Computed values

Compound; Symmetry; System; Method; Remark; Result
single-layer α-In2Se3; -; +2% in-plane biaxial strain, relaxed starting from a polar phase, metal coordination number 4 in the lower sublayer and 6 in the upper; HSE06 on r²SCAN+rVV10 geometries; not checked against measurements; "OOP 2D polarization (positive when pointing up) -12.00 pC/m; out-of-plane electrostatic potential difference Δφ, vacuum above minus below -1.355 V"
zinc-blende InP; F-43m, No. 216; lead at the indium position, +1 charge state, 1 × 10²⁰ defects per cm³, excluding phonon scattering by free carriers; r²SCAN + T-matrix and Boltzmann transport; "this method missed its lab check on dopants that give free carriers; the defect's scattering is probably a little low"; "lattice thermal conductivity at 300 K with a boundary scattering length of 20 nm 4.07 W/(m K); lattice thermal conductivity at 300 K with a boundary scattering length of 100 nm 9.29 W/(m K); lattice thermal conductivity at 300 K with a boundary scattering length of 1000 nm 18.0 W/(m K)"
an isolated pair of neutral As and Pt atoms; -; lowest electronic state found, head-on collision, by centre-of-mass energy; scalar-relativistic MP2; "not checked against measurements; lacks spin-orbit coupling, which matters here"; "minimum approach distance at an energy of 1 eV 1.722 Å; minimum approach distance at an energy of 3 eV 1.671 Å; minimum approach distance at an energy of 10 eV 1.554 Å; minimum approach distance at an energy of 30 eV 1.382 Å; minimum approach distance at an energy of 100 eV 1.149 Å"
gas-phase dissociative electron attachment e⁻ + MeNHNH2 → CH3NNH2⁻ + H; -; parent molecule: methylhydrazine; PBE0-D3(BJ)//ωB97X-D3(BJ); not checked against measurements; thermochemical threshold Eth(0 K) 3.39 eV
bare monoclinic ZrO2(-111); -; "surface Zr atom (bonded to 6 O and H; 1.3 Å below the adsorbate-free surface's top heavy atom) beside intact adsorbed HfCp(NMe2)3, coverage 0.75 per nm²"; r²SCAN on r²SCAN+rVV10 geometries; -; ground-state Bader charge of Zr 2.62 e
GaN(0001) with θ(OH) = 0.75 and θ(H2O) = 0.25 per top-layer Ga atom; -; aniline adsorbed, in-plane cell area 1.05 nm²; transition-state theory on optB88-vdW//r²SCAN+rVV10; "not checked against measurements; the polar slab has an unscreened field; the slab has a lower form"; "Arrhenius activation energy of molecular desorption at 250 °C 0.72 eV; log10 k_des (k_des in s⁻¹) for desorption of the intact molecule at 150 °C 8.8; log10 k_des (k_des in s⁻¹) for desorption of the intact molecule at 250 °C 10.5; log10 k_des (k_des in s⁻¹) for desorption of the intact molecule at 350 °C 11.6; log10 k_des (k_des in s⁻¹) for desorption of the intact molecule at 450 °C 12.4"
SiBr4 adsorbed on the clean Si-Co-Si-terminated CoSi2(111) surface; -; adsorbed as the whole molecule, 0.91 per square nanometre; r²SCAN+rVV10; at best metastable, as a reacted form is lower in r2SCAN+rVV10; "slab deformation energy 0.00 eV; E_def(adsorbate) 0.00 eV; E_int between the deformed adsorbate and surface -0.51 eV; Ec^nl contribution to E_ads -0.38 eV; ΔZPE of adsorption 0.00 eV; highest harmonic ν̃ of the adsorbate 490 cm⁻¹"
an O vacancy in amorphous In-Zn oxide (In:Zn = 2:1); -; 168-atom sample no. 5; r²SCAN; "a learned potential made the glass; not checked against measurements"; "all-O-site mean energy relative to the global minimum found, q = +2, each site only locally optimized 1.41 eV; site-to-site standard deviation of the energy across all O sites, charge state +2, local relaxation only 0.61 eV"